Calculated properties

Q: What does DFT-LDA give for orthorhombic Y₃Ir₂Pd [Cmmm]?
A: The average DOS within approximately ±0.4 eV of the Fermi level is 0.468 states/eV per atom.

Q: What does r2SCAN meta-GGA give for ZrWO4 [I41/amd]?
A: The average DOS within approximately ±0.4 eV of the Fermi level is 0.658 states/eV per atom.

Task: estimate the AM05 result for beta-LiPb [Pm-3m].
Answer: average DOS within approximately ±0.4 eV of the Fermi level 0.359 states/eV per atom

Task: estimate the DFT (PBEsol) result for Ni substituting for Mn in GdV4Mn3O12 [Im-3] (1 in 6).
Answer: average DOS within approximately ±0.4 eV of the Fermi level 0.679 states/eV per atom, spin polarisation of the electronic states near the Fermi level 13.78 %, total spin magnetic moment of the cell 47.49 Bohr magnetons and maximum atom-resolved spin moment 6.916 Bohr magnetons